First-principles data

O vacancy with added N near the amorphous Al2O3/amorphous InGaZn4O7 interface, 1.0 Å into the amorphous InGaZn4O7 from interface 1 by r²SCAN (remark: one site in one model; the glass itself may hold the carrier; includes a wider rearrangement of the stack; the same calculation in HSE06 missed its lab check) → thermodynamic charge-state transition energy (+3/+2) measured from the valence band top of amorphous InGaZn4O7 0.16 eV, thermodynamic charge-state transition energy (+2/0) measured from the valence band top of amorphous InGaZn4O7 0.37 eV, thermodynamic charge-state transition energy (+2/-1) measured from the valence band top of amorphous InGaZn4O7 0.43 eV
complex of one oxygen vacancy and 2 hydrogen atoms near the a-HfO2/a-InGaZn4O7 interface, 0.6 Å into the amorphous InGaZn4O7 from interface 1 by TASK (remark: one site in one model; one charge is only metastable; the glass itself may hold the carrier; the same calculation in HSE06 missed its lab check) → thermodynamic charge-state transition energy (+2/0) measured from the valence band top of amorphous InGaZn4O7 2.29 eV